Computed values

formula, space group, case, theory, remark, result, observed
Ti2SiGe, Pmmm, +3% biaxial (001) strain at constant perpendicular cell length, GGA-PBE, -, average distance from each atom to its closest neighbor 2.716 Å; smallest first-neighbour distance of titanium 2.716 Å; maximum distance from Ti to its first-shell neighbors 2.958 Å, -
zinc-blende GaSb, F-43m, -, GGA-PBEsol, -, average distance from each atom to its closest neighbor 2.646 Å; lattice constant a 6.111 Å; ⟨d⟩ from the Ga site to its 4 NNs 2.646 Å, a = 6.095 Å (zincblende)
V2Si3C5, P3m1, using the W2Si3C5 cell parameters, GGA-PBEsol, -, average distance from each atom to its closest neighbor 1.917 Å; ⟨d⟩ from the V site to its 4 NNs 1.994 Å, -
Bi4AsO4I, C2/m, "uniaxial [100] strain of +2.25%, laterally clamped", GGA-PBEsol, -, average distance from each atom to its closest neighbor 2.463 Å; smallest first-neighbour distance of oxygen 2.236 Å; maximum distance from O to its first-shell neighbors 2.407 Å, -
Bi2Sb2STe5, Pm, "uniaxial [100] strain of +4.5%, laterally clamped", PBE+D3(BJ), -, average distance from each atom to its closest neighbor 2.961 Å; smallest first-neighbour distance of bismuth 2.764 Å; maximum distance from Bi to its first-shell neighbors 3.320 Å, -
MoNi4, I4/m, "+1.5% biaxial strain in the (001) plane, other dimensions held", GGA-PBE, -, average distance from each atom to its closest neighbor 2.559 Å; smallest first-neighbour distance of nickel 2.559 Å; maximum distance from Ni to its first-shell neighbors 2.602 Å, -
SrLaGaO4, I4mm, using the SrLaAlO4 cell parameters, GGA-PBEsol, -, average distance from each atom to its closest neighbor 2.077 Å; ⟨d⟩ from the Ga site to its 6 NNs 1.952 Å, -
ZrCl4, P2/c, using the SnCl4 cell parameters, PBE+D3(BJ), -, average distance from each atom to its closest neighbor 2.395 Å; ⟨d⟩ from the Zr site to its 6 NNs 2.499 Å, -
NaLaZr2O6, I-42m, +2% biaxial (001) strain at constant perpendicular cell length, GGA-PBE, -, average distance from each atom to its closest neighbor 2.211 Å; smallest first-neighbour distance of sodium 2.728 Å; maximum distance from Na to its first-shell neighbors 2.920 Å, -
rock-salt ScN, Fm-3m, -, GGA-PBEsol, doubtful, average distance from each atom to its closest neighbor 2.232 Å; ⟨d⟩ from the Sc site to its 6 NNs 2.232 Å, -
Ti3SnSe8, -, "sheet, biaxially strained in plane by -2%", GGA-PBEsol, -, average distance from each atom to its closest neighbor 2.549 Å; vertical height h between the lowest and highest atoms 3.190 Å; smallest first-neighbour distance of titanium 2.535 Å; maximum distance from Ti to its first-shell neighbors 2.540 Å, -
FeCoPd2B2, Fmm2, using the FeCoNi2B2 cell parameters, GGA-PBEsol, -, average distance from each atom to its closest neighbor 2.106 Å; ⟨d⟩ from the Pd site to its 15 NNs 2.443 Å, -
Zn3HgSTe3, P3m1, using the Cd3HgSTe3 cell parameters, GGA-PBEsol, -, average distance from each atom to its closest neighbor 2.671 Å; ⟨d⟩ from the Zn site to its 4 NNs 2.709 Å, -
CdSnO2, Cmc21, on the lattice of PbSnO2, rVV10, -, average distance from each atom to its closest neighbor 2.188 Å; ⟨d⟩ from the Cd site to its 4 NNs 2.414 Å, -
wurtzite InN, P63mc, "-3% biaxial strain in the (10-10) plane, other dimensions held", GGA-PBE, -, average distance from each atom to its closest neighbor 2.141 Å; smallest first-neighbour distance of indium 2.141 Å; maximum distance from In to its first-shell neighbors 2.149 Å, -
BaSrTi2O6, R3m, +1.5% biaxial (0001) strain at constant perpendicular cell length, GGA-PBEsol, -, average distance from each atom to its closest neighbor 2.054 Å; smallest first-neighbour distance of barium 2.751 Å; maximum distance from Ba to its first-shell neighbors 2.873 Å, -
Cd2SeTe, R3m, on the lattice of Hg2SeTe, GGA-PBE, -, average distance from each atom to its closest neighbor 2.754 Å; ⟨d⟩ from the Cd site to its 4 NNs 2.803 Å, -
TaMoS4, P-6m2, +2% biaxial (0001) strain at constant perpendicular cell length, PBE+D3(BJ), -, average distance from each atom to its closest neighbor 2.449 Å; smallest first-neighbour distance of tantalum 2.465 Å; maximum distance from Ta to its first-shell neighbors 2.465 Å, -
SrCaVO4, I4mm, "[110], [001] shear strain component = +1.5%", DFT-LDA, -, average distance from each atom to its closest neighbor 2.018 Å; smallest first-neighbour distance of strontium 2.340 Å; maximum distance from Sr to its first-shell neighbors 2.631 Å, -
Tl3AsS3, R3m, +2% biaxial (11-20) strain at constant perpendicular cell length, GGA-PBEsol, -, average distance from each atom to its closest neighbor 2.585 Å; smallest first-neighbour distance of arsenic 2.272 Å; maximum distance from As to its first-shell neighbors 2.276 Å, -
V3PdHg8, P4/mmm, on the lattice of V3PdZn8, GGA-PBE, -, average distance from each atom to its closest neighbor 2.693 Å; ⟨d⟩ from the Hg site to its 12 NNs 2.727 Å, -
Fe2PtPd2Ni3, Pmm2, on the lattice of Fe2CoPd2Ni3, GGA-PBE, -, average distance from each atom to its closest neighbor 2.511 Å; ⟨d⟩ from the Pt site to its 12 NNs 2.656 Å, -
Pb2SSe, Pmn21, using the Sn2SSe cell parameters, rev-vdW-DF2, -, average distance from each atom to its closest neighbor 2.845 Å; ⟨d⟩ from the Pb site to its 3 NNs 2.921 Å, -
rhombohedral Bi, R-3m, "+1.5% biaxial strain in the (0001) plane, other dimensions held", GGA-PBEsol, -, average distance from each atom to its closest neighbor 3.098 Å; smallest first-neighbour distance of bismuth 3.098 Å; maximum distance from Bi to its first-shell neighbors 3.492 Å, -
Ga2Al2N3Sb, Pm, using the Ga2Al2N3As cell parameters, GGA-PBEsol, -, average distance from each atom to its closest neighbor 1.995 Å; ⟨d⟩ from the Sb site to its 4 NNs 2.460 Å, -
10H-SiC, P3m1, "+3.6% uniaxial strain along [1-100], other dimensions held", r²SCAN, -, average distance from each atom to its closest neighbor 1.897 Å; smallest first-neighbour distance of silicon 1.894 Å; maximum distance from Si to its first-shell neighbors 1.932 Å, -
Hf3VO8, Cmmm, on the lattice of Hf3ZrO8, GGA-PBEsol, -, average distance from each atom to its closest neighbor 2.150 Å; ⟨d⟩ from the V site to its 8 NNs 2.135 Å, -
GeS, -, "sheet, -0.75% biaxial strain in its plane", GGA-PBE, -, average distance from each atom to its closest neighbor 2.424 Å; vertical height h between the lowest and highest atoms 2.556 Å; smallest first-neighbour distance of sulfur 2.424 Å; maximum distance from S to its first-shell neighbors 2.458 Å, -
V2S3Te, Imm2, using the Mo2S3Te cell parameters, PBE+D3(BJ), -, average distance from each atom to its closest neighbor 2.402 Å; ⟨d⟩ from the V site to its 6 NNs 2.441 Å, -
alpha-Zr, P63/mmc, -, GGA-PBE, doubtful, average distance from each atom to its closest neighbor 3.193 Å; ⟨d⟩ from the Zr site to its 12 NNs 3.211 Å, -
CoNi3Si8, Pmmm, "+3.6% uniaxial strain along [001], other dimensions held", GGA-PBEsol, -, average distance from each atom to its closest neighbor 2.330 Å; smallest first-neighbour distance of nickel 2.329 Å; maximum distance from Ni to its first-shell neighbors 2.384 Å, -
GaAlBi2, P3m1, "uniaxial [0001] strain of -2.4%, laterally clamped", GGA-PBEsol, -, average distance from each atom to its closest neighbor 2.718 Å; smallest first-neighbour distance of bismuth 2.711 Å; maximum distance from Bi to its first-shell neighbors 2.727 Å, -